crystal	symmetry	theory	average volume per atom [A^3/atom]
B2 AlRh	Pm-3m	SCAN	13
tetragonal InHfN2	P4/nmm	r2SCAN	12
tetragonal YPS	P4/nmm	SG4	18
monoclinic VNbZrGe6	P2	r2SCAN	16